Simulation summary

Q: What does r²SCAN give for SrAg2Al (space group R-3m)?
A: The unscreened intraband plasma energy is 6.03 eV, the lowest bare plasma energy over all polarisations is 3.06 eV, the first (lowest) plasmon energy is 3.18 eV, the width of the transparency window above the plasmon is 0.00 eV, the quasi-static Q_LSPR (−ε1/ε2) at 633 nm is 1.6 and the solar energy absorption of an opaque layer is 30 %.

Q: What does r²SCAN give for Al3Ga4Y2 (space group Cmce, #64)?
A: The unscreened intraband plasma energy is 4.16 eV, the lowest bare plasma energy over all polarisations is 3.25 eV, the first (lowest) plasmon energy is 14.40 eV, the quasi-static Q_LSPR (−ε1/ε2) at 633 nm is 0.26, the solar energy absorption of an opaque layer is 33 % and the daylight transmittance of a 10 nm film is 14 %.

Task: estimate the r²SCAN result for Cu2Ni3Ge (space group Cmmm, #65).
Answer: unscreened intraband plasma energy 5.03 eV, lowest bare plasma energy over all polarisations 3.82 eV, first (lowest) plasmon energy 16.93 eV, quasi-static Q_LSPR (−ε1/ε2) at 633 nm 0.40, solar energy absorption of an opaque layer 36 % and daylight transmittance of a 10 nm film 25 %

Task: estimate the r²SCAN result for In6Rh4Ca (space group I-42m, #121).
Answer: unscreened intraband plasma energy 2.86 eV, first (lowest) plasmon energy 11.18 eV, quasi-static Q_LSPR (−ε1/ε2) at 633 nm 0.29, solar energy absorption of an opaque layer 41 %, daylight transmittance of a 10 nm film 31 % and spectral extent of optical hyperbolicity 0.00 eV

Q: What does r²SCAN give for Pd8Ti2Ge (space group Immm, #71)?
A: The unscreened intraband plasma energy is 2.42 eV, the lowest bare plasma energy over all polarisations is 1.64 eV, the first (lowest) plasmon energy is 22.62 eV, the solar energy absorption of an opaque layer is 41 %, the daylight transmittance of a 10 nm film is 13 % and the spectral extent of optical hyperbolicity is 0.00 eV.

Task: estimate the r²SCAN result for Pt4La3Ca3 (space group Amm2, #38).
Answer: unscreened intraband plasma energy 2.37 eV, lowest bare plasma energy over all polarisations 2.06 eV, first (lowest) plasmon energy 10.87 eV, quasi-static Q_LSPR (−ε1/ε2) at 633 nm 0.40, solar energy absorption of an opaque layer 45 % and daylight transmittance of a 10 nm film 40 %

Q: What does r²SCAN give for ordered Mg7Ga0.5Al0.5 (space group P-6m2, #187)?
A: The unscreened intraband plasma energy is 5.88 eV, the lowest bare plasma energy over all polarisations is 5.75 eV, the first (lowest) plasmon energy is 11.50 eV, the quasi-static Q_LSPR (−ε1/ε2) at 633 nm is 2.6, the solar energy absorption of an opaque layer is 12 % and the daylight transmittance of a 10 nm film is 20 %.

Task: estimate the r²SCAN result for Zn15Ag2Mg2 (space group R-3m, #166).
Answer: unscreened intraband plasma energy 5.74 eV, lowest bare plasma energy over all polarisations 5.65 eV, first (lowest) plasmon energy 11.26 eV, quasi-static Q_LSPR (−ε1/ε2) at 633 nm 0.50, solar energy absorption of an opaque layer 22 % and daylight transmittance of a 10 nm film 11 %

Task: estimate the r²SCAN result for Fe3Mg2Ge (space group P6_3/mmc, #194).
Answer: unscreened intraband plasma energy 1.52 eV, lowest bare plasma energy over all polarisations 1.35 eV, first (lowest) plasmon energy 16.43 eV, solar energy absorption of an opaque layer 45 %, daylight transmittance of a 10 nm film 19 % and spectral extent of optical hyperbolicity 0.00 eV

Task: estimate the r²SCAN result for Ni2Zr9P4 (space group P4/mbm, #127).
Answer: unscreened intraband plasma energy 2.17 eV, lowest bare plasma energy over all polarisations 1.82 eV, first (lowest) plasmon energy 18.32 eV, solar energy absorption of an opaque layer 46 %, daylight transmittance of a 10 nm film 27 % and spectral extent of optical hyperbolicity 0.00 eV

Task: estimate the r²SCAN result for SnIrZr6 (space group Pm-3, #200).
Answer: unscreened intraband plasma energy 3.19 eV, first (lowest) plasmon energy 16.65 eV, quasi-static Q_LSPR (−ε1/ε2) at 633 nm 0.51, solar energy absorption of an opaque layer 35 %, daylight transmittance of a 10 nm film 20 % and interband ε2 averaged over 800–2500 nm 48

Q: What does r²SCAN give for Zn9Pd2Ca3 (space group Immm, #71)?
A: The unscreened intraband plasma energy is 4.80 eV, the lowest bare plasma energy over all polarisations is 4.02 eV, the first (lowest) plasmon energy is 11.92 eV, the quasi-static Q_LSPR (−ε1/ε2) at 633 nm is 1.1, the solar energy absorption of an opaque layer is 26 % and the daylight transmittance of a 10 nm film is 32 %.